First-principles data

| Formula | Space group | Case | Functional | Remark | Result |
|---|---|---|---|---|---|
| pristine Ru(0001) | - | reaction Hf(MeCp)2Me(OMe) → Hf(MeCp)2(OMe)* + Me* (Hf(MeCp)2Me(OMe) = methoxo(methyl)bis(methylcyclopentadienyl)hafnium) at a full inhibitor layer of acetylacetone (enol) (bound by Hacac → C5H7O2* + ½ H2; 2.5 per nm²), 1.57 nm² cell | optB88-vdW//r²SCAN+rVV10 | not checked against measurements | reaction energy with the products still adsorbed, referenced to the separated reactants -0.72 eV |
| freestanding HfO2 membrane with (-111) faces and 5 cation layers, derived from the monoclinic P21/c polymorph | - | with 1 × (O replaced by 2 Cl) on each face per 44 Å² cell | one-shot HSE06 on r²SCAN+rVV10 orbitals and geometries | this method missed its lab check; the k-mesh can miss a band edge | bulk-referenced ionization potential (average of the two surfaces) 8.79 eV |
| 4H-SiC(0001), with one H on each top Si atom, after adsorbing 12.2 H per nm² | - | 0.98 nm² cell | HSE06//r²SCAN+rVV10 | a rebuilt layer, which a real surface needn't reach; on the hexagonally stacked one of this polytype's two terraces; r2SCAN+rVV10 missed its lab check on level shifts | valence-band maximum (VBM) of the upper half-slab on the absolute vacuum scale -6.54 eV; CBM of the slab's upper half vs. vacuum -2.81 eV |
| the gas-phase dissociative electron attachment e⁻ + W(tBu)F5 → WF5⁻ + tBu | - | - | ωB97M-V//ωB97X-D3(BJ) | not checked against measurements | Eth (thermochemical, 0 K) -0.68 eV |
| Be/Hf co-doped zinc-blende AlN (4.17% Be and 4.17% Hf, as fractions of cation sites) | - | stress-free, one quasi-random Al44Be2Hf2N48 cell | HSE06 on r²SCAN+rVV10 geometries | not checked against measurements | valence band offset relative to the wurtzite phase (anion-aligned) 0.17 eV; CBO with respect to the wurtzite phase (anion-aligned, positive if higher than in wurtzite) -1.30 eV |
| gaseous GeCl2(OEt) | - | name: dichloro(ethoxo)germanium | ωB97X-D3(BJ) | - | Hirshfeld partial charge on germanium 0.42 e; Hirshfeld q_min(Cl) -0.15 e; max. Hirshfeld charge on one Cl atom -0.14 e; partial charge of the coordinated ethoxy group in the Hirshfeld scheme -0.14 e; Hirshfeld spin density on Ge 0.58; unpaired spin population on each chlorine from Hirshfeld analysis 0.14 |
| wurtzite AlN | P63mc | P on Al's site, charge -1, spin 1/2, about Cs symmetry, nucleus: Al with 4 N at 1.87 to 1.94 Å, 3.09 Å from the atom with the most spin, mean of 2 alike | PBEsol on HSE06 geometries | this charge is never the stable one | e²qQ/h of ²⁷Al 3.82 MHz; ∫(ρ↑ − ρ↓) dV over the atom's Voronoi cell 0.006 electrons |
| gas-phase reaction HfCl3(NHEt) → HfHCl3 + HN=CHMe | - | - | ωB97M-V//PBE0-D3(BJ) | not checked against measurements; the saddle lies below the separated products | enthalpy of activation at 298 K (one step) 162.7 kJ/mol; single-step barrier height in Gibbs free energy at 298 K and 1 bar 167 kJ/mol; single-step barrier height in Gibbs free energy at 500 K and 1 bar 169 kJ/mol; single-step barrier height in Gibbs free energy at 700 K and 1 bar 171 kJ/mol |